{"compound": "gas-phase adduct of CuI with Si₂Cl₆ preceding the silylation step that forms Cu(SiCl₃) and SiCl₃I", "system": "spin multiplicity 1", "method": "ωB97X-D3(BJ)", "Cu-I bond length (bond that breaks during the reaction) [angstrom]": 2.38, "Cu-I Mayer bond order (bond broken by the reaction)": 1.04, "length of the Si-Si bond cleaved in the reaction [angstrom]": 2.31, "Mayer index for the Si–Si bond that undergoes scission": 0.90, "r(Cu–Si) for the bond made in the reaction [angstrom]": 3.09, "Cu-Si MBO (bond formed on reaction)": 0.05}